crystal  system  method  remark  result
defect complex of N_O and H near the interface of amorphous SiO2 on amorphous InGaZnO4  3.0 Å from interface 1 on the amorphous InGaZnO4 side  r2SCAN meta-GGA  one site in one model; the glass itself may hold the carrier; the passivant doesn't stay bonded at the defect; includes a wider rearrangement of the stack; an unsure charge correction; the same calculation in HSE06 missed its lab check  transition level above valence band of amorphous InGaZnO4 (+6/0) 1.31 eV
interstitial-type O defect near the boundary of non-crystalline HfO2 on non-crystalline InGaZnO4  layer: amorphous HfO2, distance from interface 2: 5.5 Å, bonded atoms: 2 Hf + 1 O (charge +2), 3 Hf (charge -2)  HISS  one site in one model; a metastable level in HSE06; not converged with the cell's size; its depth differs with its charge; the same calculation in HSE06 missed its lab check  transition level above valence band of amorphous InGaZnO4 (-1/-2) 2.42 eV